Calculated properties

Within r2SCAN, Li5InO4 (Pmmn) is found to have a cell volume per atom of 10.6 Å3/atom.
FePdGa3 (No. 156) was studied in r2SCAN, where its E_form equals -0.25 eV atom⁻¹.
K4CdAsP (No. 160) was studied in HSE06, where its theoretical minimum direct energy gap equals 1.43 eV and its theoretical band gap in the presence of spin-orbit coupling equals 1.34 eV.
Within r2SCAN, beta-calcium nitride is found to have a bulk modulus of 77 GPa.
Within HSEsol, ordered Sr1.5Ca0.5H3F (No. 216) is found to have a theoretical minimum direct energy gap of 2.97 eV, a theoretical band gap in the presence of spin-orbit coupling of 2.97 eV, a ρ of 3.15 g cm⁻³ and an energy relative to competing phases of 39 meV/atom.
La2Mg2Te5 (No. 26) was studied in r²SCAN+rVV10, where its E_form equals -1.46 eV atom⁻¹.
SiB2 (No. 12) (without spin polarization) was studied in r2SCAN, where its ρ equals 2.40 g cm⁻³, its cohesion energy equals 5.69 eV atom⁻¹ and its total density of states (TDOS) at EF equals 0.211 per eV per atom.
CoPdBe (No. 107) was studied in r2SCAN, where its G-modulus equals 89 GPa and its Young modulus equals 228 GPa.
Within r2SCAN, calcium carbonate (No. 2) is found to have a net spin moment of 0.00 μ_B/atom.
Zr5O3 (No. 8) was studied in r2SCAN, where its net spin moment equals 0.00 μ_B/atom.
Within r²SCAN+rVV10, MgCoCuZn2As3 (No. 166) is found to have a cell volume per atom of 17.1 Å3/atom.
YThCo2 (No. 109) was studied in r2SCAN, where its ρ equals 8.72 g cm⁻³, its energy relative to competing phases equals 58 meV/atom, its cohesion energy equals 4.96 eV atom⁻¹ and its total density of states (TDOS) at EF equals 0.64 per eV per atom.
vanadium monoxide (No. 63) was studied in r²SCAN+DMFT at 600 K, paramagnetic, where its largest single-axis instantaneous local moment from dynamical mean-field theory equals 2.92 μ_B, its largest screened local moment along one axis from paramagnetic DMFT equals 2.80 μ_B and its paramagnetic DFT+DMFT gap equals 2.1 eV.
Within r²SCAN+U, TlFeO(CO3) (No. 14) is found to have an E_form of -1.46 eV atom⁻¹.
Within r²SCAN+rVV10, LiZn2ScS4 (No. 156) is found to have a cell volume per atom of 18.6 Å3/atom.
Ag4ZnS3 (No. 4) was studied in r²SCAN+rVV10, where its theoretical minimum direct energy gap equals 0.46 eV.
Cu3In2Ga3P2S6 (I-42m) was studied in r²SCAN+rVV10, where its ρ equals 4.57 g cm⁻³, its energy relative to competing phases equals 23 meV/atom and its cohesion energy equals 3.87 eV atom⁻¹.
Within r²SCAN+U+rVV10, NiW2O7 (No. 1) is found to have a cell volume per atom of 11.2 Å3/atom.
BaY3InSi2 (No. 47) was studied in r2SCAN (remark: the magnetic order is undecided), where its net spin moment equals 0.00 μ_B/atom.
Fe7CoRh6 (No. 148) was studied in r²SCAN+DMFT at 600 K with a fixed double counting, where its percentage of magnetic-ion-derived states at the poorer edge of the DMFT gap Eg, reported as 0 if Eg is zero or set by a wide band equals 0.00 % and its mean long-time local moment on iron in dynamical mean-field theory equals 2.65 μ_B.
RbAgSnBi2 (No. 12) was studied in r2SCAN, where its net spin moment equals 0.00 μ_B/atom.
Within r2SCAN, K7Ti7SbTe13 (No. 1) is found to have a G-modulus of 18 GPa and a Young modulus of 47 GPa.
Within r2SCAN, RuAl2Sn4 (No. 5) is found to have a cell volume per atom of 25.7 Å3/atom.
The (21-32) facet of BaCoPd4 (No. 187) was studied in PBEsol, where its surface energy equals 1.38 J/m^2.